1. EuNb6Cl18 (space group R-3): r²SCAN+rVV10 computed band gap 0.0 eV
2. monoclinic Mn2Ga4O9 (space group C2/c): r²SCAN+U mean Bader charge (Mn) 1.84 e, mean Bader charge (Ga) 2.00 e, mean Bader charge (O) -1.30 e
3. Rb2InP (space group Amm2): r²SCAN+rVV10 field gradient Vzz (In) 31.5 ×10²¹ V/m², field gradient's asymmetry (In) 0.30, quadrupole coupling size (In) 589 MHz, highest NQR line (In) 97.4 MHz, field gradient Vzz (P) -1.73 ×10²¹ V/m², field gradient's asymmetry (P) 0.25
4. V3Cr2Fe (space group P4/mmm): DFT (r2SCAN) (remark: metallic, and in good metals electrons carry most of the heat) bulk over shear modulus 1.54, longitudinal sound speed 6.03 km/s, transverse sound speed 3.56 km/s, mean sound speed 3.94 km/s, Debye temperature 503 K, minimum lattice thermal conductivity 1.3 W/(m K)
5. trigonal Sr3Cu2Cd2Sb4 (space group P-3m1): r²SCAN+rVV10 hole mass (in the ab plane) 0.15 m_e, hole mass (along c) 0.87 m_e
6. monoclinic Li2Pd(OH)6·2H2O (space group P21/c): r²SCAN+rVV10 field gradient Vzz (Li) 0.123 ×10²¹ V/m², field gradient's asymmetry (Li) 0.13, quadrupole coupling size (Li) 0.119 MHz, highest NQR line (Li) 0.060 MHz
7. BaFeRuO6 (space group P312): r²SCAN+U resistivity times mean free path along worst axis 974 ×10⁻¹⁶ Ω m²
8. tetragonal ScZr2Mn (space group I4/mmm): DFT (r2SCAN) permittivity at 633 nm (ε1) -3.0, permittivity at 633 nm (ε2) 27
9. tetragonal Np2O2IBr (space group P4mm): r²SCAN+rVV10 electron density of states mass 1.0 m_e, effective density of conduction states at 300 K 2.6e+19 per cm³, distance to the next conduction band of its spin 0.23 eV, distance to the conduction bottom of the other spin 0.37 eV, hole mass 5.5 m_e, hole density of states mass 5.0 m_e
10. FeIr5Al6 (space group Cmmm): DFT (r2SCAN) unscreened plasma energy of free electrons 4.99 eV, least unscreened plasma energy over polarisations 4.93 eV, lowest plasmon 23.97 eV, sunlight absorbed by an opaque piece 50 %, daylight through a 10 nm film 33 %, width of hyperbolic range 0.00 eV
11. trigonal AcMgTcO6 (space group P312): DFT (r2SCAN) hole mass (in the ab plane) 4.3 m_e, hole mass (along c) 1.8 m_e
12. monoclinic PdSn2Cl6 (space group P21/c): r²SCAN+rVV10 field gradient Vzz (Sn) -8.88 ×10²¹ V/m², field gradient's asymmetry (Sn) 0.15
13. SrPd7Sn2P2 (space group C2/m): DFT (r2SCAN) permittivity at 633 nm (ε1) -1.0, permittivity at 633 nm (ε2) 13
14. monoclinic C10H18O2 (space group C2): r²SCAN+rVV10 distance to the next valence band 0.16 eV
15. orthorhombic Sr3Rh4Sb4 (space group Immm): DFT (r2SCAN) unscreened plasma energy of free electrons 2.81 eV, least unscreened plasma energy over polarisations 1.97 eV, lowest plasmon 13.40 eV, plasmonic quality −ε1/ε2 at 633 nm 0.20, sunlight absorbed by an opaque piece 49 %, daylight through a 10 nm film 41 %
16. orthorhombic K2ZrSe3 (space group Cmcm): r²SCAN+rVV10 computed least direct gap 1.48 eV
17. monoclinic CsAg2BiS3 (space group P21/c): r²SCAN+rVV10 energy of formation -0.6 eV/atom
18. orthorhombic CsMnCl3·2H2O (space group Pcca): r²SCAN+U elastic constant (C11) 53.1 GPa, elastic constant (C12) 10.4 GPa, elastic constant (C13) 15.4 GPa, elastic constant (C22) 25.5 GPa, elastic constant (C23) 9.5 GPa, elastic constant (C33) 35.0 GPa
19. tetragonal Ni5Zn2GeB2 (space group P4/mbm): DFT (r2SCAN) field gradient Vzz (Zn) 2.50 ×10²¹ V/m², field gradient's asymmetry (Zn) 0.13, quadrupole coupling size (Zn) 7.38 MHz, highest NQR line (Zn) 2.21 MHz, field gradient Vzz (Ge) 6.28 ×10²¹ V/m², field gradient's asymmetry (Ge) 0.00
20. monoclinic Mg2Rh3Ir3B4 (space group Pm): DFT (r2SCAN) permittivity at 633 nm (ε1) 5.5, permittivity at 633 nm (ε2) 17
21. cubic MgCu3 (space group Pm-3m): DFT (r2SCAN) absorption of a small sphere in water (400 to 700 nm) 26 μm²/μm³, absorption of a small sphere in water (700 to 1350 nm) 0.80 μm²/μm³
22. BaAg (space group Pm-3m): DFT (r2SCAN) wavelength (dip in reflectance) 650 nm, reflectance (dip in reflectance) 22 %
23. monoclinic SrAg3Sb2 (space group C2/m): r²SCAN+rVV10 unscreened plasma energy of free electrons 2.75 eV, least unscreened plasma energy over polarisations 1.61 eV, lowest plasmon 12.06 eV, sunlight absorbed by an opaque piece 56 %, daylight through a 10 nm film 27 %, width of hyperbolic range 0.00 eV
24. BaBeBr4 (space group Pnna): r²SCAN+rVV10 nearest neighbours (Be–Br) 2.18 Å, nearest neighbours (Ba–Br) 3.30 Å
25. Hf4TlInC2 (space group P-6m2): DFT (r2SCAN) mean Bader charge (Hf) 1.64 e, mean Bader charge (Tl) -1.00 e, mean Bader charge (In) -0.93 e, mean Bader charge (C) -2.32 e
26. ZnZr4N2S (space group P-6m2): DFT (r2SCAN) shear modulus 91.2 GPa, Young's modulus 229 GPa, Poisson ratio 0.26, density 6.54 g/cm³, hydrostatic bulk modulus 156 GPa, universal anisotropy index 0.11
27. MgAl2Br8 (space group C2/c): r²SCAN+rVV10 mean Bader charge (Mg) 1.71 e, mean Bader charge (Al) 2.36 e, mean Bader charge (Br) -0.80 e
28. orthorhombic Tl2FeCl3F (space group Immm): r²SCAN+U+rVV10 mean electron mass 0.41 m_e
29. triclinic FePuF6 (space group P-1): r²SCAN+U computed least direct gap 0.72 eV, computed band gap with spin-orbit coupling 0.36 eV
30. orthorhombic Re2O5(SO4)2 (space group Pbcm): hybrid DFT (HSE06) computed band gap 3.7 eV
31. monoclinic Co5RhTe12 (space group C2/m): r²SCAN+rVV10 states at the Fermi level 0.45 per eV per atom
32. cubic CaMo2O4 (space group Fd-3m): r²SCAN+U mean Bader basin volume (Ca) 13.7 Å³, mean Bader basin volume (Mo) 12.9 Å³, mean Bader basin volume (O) 14.0 Å³